Calculated properties

## Zn4Te2SeS [I-42m]
HSE06+D3 results
calculated smallest direct gap: 2.02 eV
D_calc: 5.44 g/cc

## Gd2 Mg1 O6 Pt1 [P21/c, no. 14]
HSE06 results
calculated smallest direct gap: 3.91 eV